Computed values

MS1 predicts that the neutral point defect Va_La in ordered LaGa0.5Al3.5 (space group #115) (supercell size: 30 atoms) has a density of states within about 0.4 eV of the Fermi level of 0.386 states/eV per atom.
DFT-r2SCAN predicts that Sc6GeTe3S2 (space group C2) has a bulk modulus of 74 GPa.
DFT-r2SCAN predicts that the (10-10) surface plane of Ag5Se (space group #189) (slab thickness = 13.1 Å) has a surface energy of 0.59 J/m2.
DFT-HSE06 gives the (110) surface plane of Ni3Ti5 (space group #123) (slab thickness = 10.5 Å) a work function of 3.88 eV.
DFT-r2SCAN gives the (10-10) surface plane of SnHgCa (space group #186) (slab thickness = 8.3 Å) a surface energy of 0.96 J/m2.
DFT-r2SCAN predicts that the neutral point defect Va_Cr in GaCo2Cr (space group #123) (supercell size: 32 atoms) has a density of states within about 0.4 eV of the Fermi level of 0.861 states/eV per atom.
r2SCAN+D4 gives the (010) surface of BeZnS2 (space group Cm) (7.2 Å film) an ionization energy of 6.56 eV.
HISS gives a 2D form of CoSeBr (space group #59) (thickness of 2 layers) (remark: doubtful: this k-mesh is coarse for a metal) a work function of 7.12 eV.
optPBE-vdW gives the (10-10) surface plane of Os2U (space group #194) (slab thickness = 4.7 Å) a work function of 3.87 eV.
HISS gives the (100) surface plane of Pd2SrP4 (space group #139) (slab thickness = 13.8 Å) (remark: doubtful) an electron affinity of 4.12 eV.
DFT-r2SCAN gives Ag substituting for Cu in La3Cu4Al4 (space group I-42m) (1 in 12) a substitution energy of 0.05 eV.
CHGNet 0.3.0 (machine-learned potential) predicts that V2ZnMgO6 (space group #38) has a volume of 14.6 Å³/atom.